First-principles data

| compound | symmetry | case | functional | remark | result |
|---|---|---|---|---|---|
| gas-phase reaction Co(acac)(C4H6) → Co(acac) + butadiene | - | C4H6: butadiene, acac: acetylacetonato | ωB97M-V//PBE0-D3(BJ) | not checked against measurements; unsure, as CCSD(T) disagrees; spin-contaminated; a ground state's spin is unsure | bond dissociation enthalpy at 298 K 187.9 kJ/mol; Gibbs energy of reaction at 298 K and 1 bar 132 kJ/mol; Gibbs energy of reaction at 500 K and 1 bar 93 kJ/mol; Gibbs energy of reaction at 700 K and 1 bar 55 kJ/mol |
| the gas-phase dissociation SiOFBr → SiFBr + O | - | - | r2SCAN-D4//ωB97X-D3(BJ) | not checked against measurements | bond dissociation energy at 0 K 5.56 eV |
| gaseous TeH(OtBu) | - | - | PBE0-D3(BJ) | - | Te-H distance (centre to ligand) 1.668 Å; Te-O distance (centre to ligand) 1.958 Å; intrinsic atomic orbital charge on the central Te 0.44 e; Bader charge on the central Te 0.78 e |
| Al8Mo3 | C2/m, no. 12 | Al-on-Mo antisite (AlMo), the Mo 4i position, monoclinic angle 101° | PBEsol + defect scattering theory | not checked against measurements; only the initial slope, as a whole at.% may add far less; may not be converged with the cell's size | residual resistivity in the dilute limit (averaged over directions) 3540 μΩ cm per at.% |
| orthorhombic Hf0.5Zr0.5O2 between W(001) electrodes | - | model's only Hf atom bonded to five O in the orthorhombic Hf0.5Zr0.5O2 in a stack | PBEsol on r2SCAN geometries | atoms' shifts narrowly missed their lab check; one small model of the interface; the shift's zero is unsure by a few tenths of an eV; the frozen core made Hf's shifts 21% too large in test molecules | initial-state Hf 4f binding-energy shift (relative to the mean line 3 to 5.5 Å from the metal in the orthorhombic Hf0.5Zr0.5O2) -0.28 eV |
| β-Si3N4 | P63/m | Al on Si's site, charge 0, spin 1/2, about Cs symmetry, nucleus: Si with 4 N at 1.69 to 1.76 Å, 3.45 Å from the atom with the most spin, mean of 2 alike | DFT-HSE06 | - | net spin on the atom (in its Voronoi cell) 0.000 electrons; net s spin on the atom (in its PAW sphere) -0.001 electrons; net p spin on the atom (in its PAW sphere) -0.001 electrons; net d spin on the atom (in its PAW sphere) 0.001 electrons |
| reaction Ni(iPr-dad)2(g) + 4 SiH3Cl(g) → NiSi2(s) + 4 CH3C(CH2)NH2(g) + 2 SiCl2(g) + 2 C2H4(g) + 4 H2(g) | - | iPr-dad: 1,4-diisopropyl-1,4-diazabutadiene | RPBE//rev-vdW-DF2 | this method missed its lab check, putting depositions too far uphill | electronic reaction energy 1.54 eV; reaction free energy with each gas at 1 bar (200 °C) -3.97 eV; reaction free energy with each gas at 1 bar (300 °C) -5.07 eV; reaction free energy with each gas at 1 bar (400 °C) -6.17 eV |
| Ru | P63/mmc, no. 194 | O bound to a monovacancy, O coordinated by 3 Ru, vacancy formation energy included, O referenced to gas-phase O2 | PBEsol on rescaled r2SCAN geometries | not checked against measurements | solution energy (without zero-point energy) 1.54 eV; solution energy (with zero-point energy from r2SCAN) 1.57 eV |
| AlN(10-10), with one NH2 on each top Al and one H on each top N, after replacing 6.5 NH2 per nm² by Cl | - | 0.93 nm² supercell | r2SCAN+rVV10 | - | number of broken back bonds in the cell 0.0 |
| the second transition state in the aqueous cleavage of the Ge-Ge bond of GeF3-GeH3 (a cluster model of germanium) by HF2⁻ | - | 3 further explicit waters, etchant at 1 mol/L, associative path; at this point: Ge-F forms and H transfer | ωB97M-V/SMD//B3LYP-D4 | - | Ge-Ge Wiberg bond order (bond to the leaving group) 0.90; intrinsic atomic orbital charge on the central Ge 1.48 e; intrinsic atomic orbital charge on the leaving Ge 0.27 e; Ge-F Wiberg bond order (forming bond) 0.15 |
| the gas-phase dissociative electron attachment e⁻ + CHF2CH2 → CHF2CH + H⁻ | - | parent molecule: 2,2-difluoroethyl radical | CCSD(T)//ωB97X-D3(BJ) | not checked against measurements | thermochemical threshold energy at 0 K 3.99 eV |
| gaseous HfCl4(thf) | - | name: tetrachloro(tetrahydrofuran)hafnium | r2SCAN-D4//ωB97X-D3(BJ) | not checked against measurements | vertical ionization energy 9.85 eV; adiabatic ionization energy 9.40 eV; vertical electron affinity 0.32 eV; adiabatic electron affinity 0.57 eV; anion vertical detachment energy 1.40 eV |
| single Ru atom on freestanding 1H-phase WSe2 monolayer with both Se atoms removed from each of two neighbouring columns | - | - | RPBE on r2SCAN+rVV10 geometries | the same calculation in r2SCAN+rVV10 missed its lab check | binding energy (at its deepest site, against the free atom, positive if bound) 4.28 eV; energy relative to the free atom (at the transition state for passing through) -3.92 eV; energy relative to an adatom on the pristine sheet (at its deepest site) -2.68 eV; energy relative to an adatom on the pristine sheet (at the transition state for passing through) -2.31 eV |
| gaseous GaCl(NH3) | - | name: amminechlorogallium | B2GP-PLYP-D3(BJ)//ωB97X-D3(BJ) | not checked against measurements; the ion is at best metastable | anion vertical detachment energy (the anion is in loosely held pieces) 0.45 eV |
| InP | - | Li incorporated on the In sublattice (LiIn), defect charge -2, concentration 1e20 cm⁻³, carrier-phonon scattering not included | PBEsol (partly with r2SCAN force constants) + T-matrix and Boltzmann transport | the same calculation in r2SCAN missed its lab check on dopants that give free carriers; the defect's scattering is probably a little low; the change in the bonds probably reaches beyond the atoms calculated | mean phonon-defect scattering rate from the force-constant change alone (0.5 THz) 0.11 ns⁻¹; mean phonon-defect scattering rate from the force-constant change alone (1 THz) 3.4 ns⁻¹; mean phonon-defect scattering rate from the force-constant change alone (1.5 THz) 58 ns⁻¹; mean phonon-defect scattering rate from the force-constant change alone (2 THz) 46 ns⁻¹; mean phonon-defect scattering rate from the force-constant change alone (3 THz) 24 ns⁻¹ |
| am-InGaZnO4 | - | O atom (neighbours Ga at 1.93 Å (which has 4 O), Zn at 1.94 Å (4 O), Ga at 2.16 Å (4 O), In at 2.17 Å (5 O); 2.1 Å from the defect) at an O vacancy (charge +1; the missing O was bonded to 1 Ga and 2 Zn; nearest metals Zn at 1.8 Å, Ga at 1.8 Å, Zn at 2.3 Å, Zn at 2.6 Å and Zn at 3.2 Å) | HSE06 on r2SCAN geometries | not checked against measurements; a learned potential made the glass; it may ionize in a larger cell; this form is never the stable one in HSE06 | isotropic ¹⁷O hyperfine coupling -65.9 MHz; principal ¹⁷O hyperfine value (smallest in size) -56.4 MHz; principal ¹⁷O hyperfine value (middle in size) -56.6 MHz; principal ¹⁷O hyperfine value (largest in size) -84.8 MHz |
| hydrogenated silicon nitride glass (SiN:H, H atomic fraction 20%) represented by Si44N62H26 | - | reaction Si-H + HBr → Si-Br + H2 of one molecule with one Si-H bond, attack at Si bearing 2 H and 2 N, leaving H attached to 1 Si, one 1.48 Å bond chosen as representative | r2SCAN+rVV10 | the glass is a bond-switching model; other bonds change too | zero-point correction to the transition-state energy (relative to the free gas and the empty glass) 0.03 eV |
| SiH2Cl2 on bare C54-phase TiSi2(001) | - | coverage 0.64 × 10¹⁴ cm⁻², molecular state | rev-vdW-DF2 | may include a relaxation of the slab itself; the thin slab distorts; the surface is metastable, as it has a lower form; at best metastable, as a reacted form is lower in r2SCAN+rVV10 | shortest bond from adsorbate Si to surface Ti 2.58 Å |
| gaseous MoBr(CO)2 | - | name: bromodicarbonylmolybdenum | binary-encounter-Bethe (BEB) theory on Hartree-Fock orbitals with an ωB97M-V threshold | not checked against measurements; Hartree-Fock's electronic state may differ from DFT's; a ground state's spin is unsure | total electron-impact ionization cross section at 10 eV 0.152 Å²; total electron-impact ionization cross section at 12 eV 0.855 Å²; total electron-impact ionization cross section at 15 eV 2.62 Å²; total electron-impact ionization cross section at 20 eV 5.28 Å²; total electron-impact ionization cross section at 30 eV 9.37 Å²; total electron-impact ionization cross section at 50 eV 12.7 Å² |
| gaseous GaH | - | name: gallium monohydride | PBE0-D3(BJ)//ωB97X-D3(BJ) | - | vertical ionization energy 8.37 eV |
| polar o-Hf0.5Zr0.5O2 co-doped on the cation sublattice with Lu (12.5%) and Ta (12.5%) | - | zero stress, single Hf12Zr12Lu4Ta4O64 SQS, homogeneous polarization switching via Pbcm, O ions crossing the cation planes | DFT-PBEsol | the same calculation in r2SCAN+rVV10 missed its lab check; real films switch at far lower fields | intrinsic coercive field from the path's steepest slope (forward) 17.0 MV/cm; intrinsic coercive field from the path's steepest slope (backward) 17.8 MV/cm |
| amorphous SiO2 with 4.1 OH per nm² | - | reaction [C4H7O2]* + HfCp(NMe2)3 → NMe2* + [C4H7O2]Hf(C5H5)(NMe2)2 (HfCp(NMe2)3 = (cyclopentadienyl)tris(dimethylamido)hafnium) at a full inhibitor layer of butanoic acid (bound by nPrCOOH + OH* → C4H7O2* + H2O; 3.4 per nm²), 1.45 nm² cell | rev-vdW-DF2//r2SCAN+rVV10 | not checked against measurements; one patch of a glass that a learned potential made; the slab has a lower form | reaction energy (from the separated reactants to the adsorbed products) -1.09 eV; reaction energy (from the separated reactants to the separated products) -0.43 eV |
| amorphous HfO2 surface with an OH density of 6.7 nm⁻² | - | HfI4 adsorbed, surface cell area 1.19 nm² | HSE06-D3(BJ)//r2SCAN+rVV10 | not checked against measurements; one patch of a glass that a learned potential made | molecular adsorption energy (negative if bound) -3.43 eV |
| Sr-substituted polar orthorhombic ZrO2 with Sr on 3.12% of cation sites and 1.56% of the O sites vacant to compensate it | - | (001) film, -3% biaxial strain, one Zr31SrO63 SQS, lowest-barrier unconstrained switching path found, 32 f.u. | DFT-r2SCAN | not checked against measurements; the path passes a structure below both polar states | switching barrier 21.6 meV per formula unit |